First-principles data

compound	symmetry	system	functional	remark	result
wurtzite ZnO	P63mc	Mg on Zn's site next to a vacancy of Zn, charge -1, spin 1/2, about Cs symmetry, nucleus: O with 3 Zn at 2.00 to 2.01 Å, with the most spin	PBEsol on HSE06 geometries	-	a_iso(¹⁷O) -16.2 MHz; oxygen-17 anisotropic hyperfine constant b, defined by A∥ = a + 2b -54.4 MHz; e²qQ/h for ¹⁷O -2.48 MHz; spin-up minus spin-down electron count in the atom's Voronoi cell 0.382 electrons
a-InGaZnO4 model prepared by cooling at 3 K/ps	-	O atom (bonded to 1 In, 1 Ga and 1 Zn; 3.96 Å from the defect) at interstitial H (charge -1; as H on metal; nearest metals Zn at 1.8 Å, Zn at 2.0 Å, Ga at 2.0 Å, Ga at 2.8 Å and Zn at 3.1 Å)	LAK on r²SCAN geometries	such values missed their lab check; a learned potential made the glass; usually not the lowest form at this charge	C_Q(¹⁷O) 4.16 MHz
Ir (iridium)	Fm-3m, #225	freestanding (111) thin film (t = 0.22 nm), 1 atomic layer, 300 K, current along [1-21]	PBEsol on rescaled r²SCAN geometries	not checked against measurements; the relaxation wasn't fully converged	ballistic conductance divided by width (G_b/W) 10.0 G₀/nm; conductance per unit cross-section in the ballistic limit 3.51 ×10¹⁵ S/m²; bulk-normalized ballistic conductance per area 1.73; (σ/τ)/(σ/τ)_bulk at equal constant τ 1.59; percentage of ballistic conductance carried by majority-spin electrons 34 %
trivalent Si (bonded to one Ge, one O and one Si) with added F near the interface of the HfO2/SiO2 gate dielectric with strained Si0.5Ge0.5(001) lattice-matched to Si	-	0.6 Å into the Si0.5Ge0.5 from interface 1, the upper (001) face of Si0.5Ge0.5 against SiO2	DFT-HSE06	one site in one model; the site was built around H, so may be tight; a lower structure may be missing; not checked against measurements	detachment energy of fluorine as a free atom, with the charge state staying at 0 5.98 eV; binding energy (BE) relative to gas-phase atomic F (E_F − E_VBM = 0 in Si0.5Ge0.5, positive means bound) 5.98 eV; binding energy with respect to free atomic fluorine for a mid-gap Fermi level in Si0.5Ge0.5 (positive means favourable) 5.98 eV; BE w.r.t. free F atom (positive = bound, E_F at Si0.5Ge0.5 CB edge) 5.98 eV
gas-phase reaction SnMe(NMe2)3 → SnHMe(NMe2)2 + MeN=CH2	-	-	transition-state theory on ωB97M(2)//PBE0-D3(BJ)	not checked against measurements	common logarithm of the unimolecular rate coefficient in the high-pressure limit (s⁻¹), 200 °C -13.9; common logarithm of the unimolecular rate coefficient in the high-pressure limit (s⁻¹), 300 °C -9.1; common logarithm of the unimolecular rate coefficient in the high-pressure limit (s⁻¹), 400 °C -5.8
silanol-terminated SiO2 (α-cristobalite, (101) face) with 4.9 single ≡Si–OH sites per nm²	-	Si atom (in Cl4Si2; bonded to 3 Cl and Si) of the adsorbed product of the step O-Si(SiCl3)Cl2* + H → O-Si(SiCl3)Cl* + HCl (earlier: Si2Cl6 binds at O-H and loses Cl as HCl; SiCl3 = trichlorosilyl), coverage 0.61 per nm²	r²SCAN on r²SCAN+rVV10 geometries	the product may have lower forms	Bader charge on Si in the ground state 2.06 e; Bader charge of Si with the core hole (hole charge included) 1.38 e; number of electrons gained by the adsorbate on core-hole formation from Bader analysis, which overestimates the charge transfer 0.10
reactant adduct in the vapor-phase protolysis step SnCl2 + CH3OH → Sn(CH3O)Cl + HCl	-	singlet	r²SCAN-D4//ωB97X-D3(BJ)	not checked against measurements	H(298 K) − ΣH(free reactants, 298 K) -74.5 kJ/mol
MoO2Br2 + SiH3N(CH3)2 → MoO2(N(CH3)2)Br + SiH3Br (ligand exchange, gas phase)	-	-	PBE0-D3(BJ)//ωB97X-D3(BJ)	not checked against measurements	ΔH‡(298 K) relative to separated reactants on the singlet surface 20.8 kJ/mol